BiVI5Br [P1]; r2SCAN+rVV10; largest atomic magnetic moment 1.88 Bohr magnetons; net magnetization 0.08 T; E(lowest non-FM order) − E(FM) 3 meV per magnetic atom
Li1 Mn1 Si1 [P4/nmm]; r²SCAN (remark: the magnetic order is undecided); largest atomic magnetic moment 2.51 Bohr magnetons; net magnetization 0.00 T; absolute spin polarisation at the Fermi level 0.0 %; E(lowest non-FM order) − E(FM) -3 meV per magnetic atom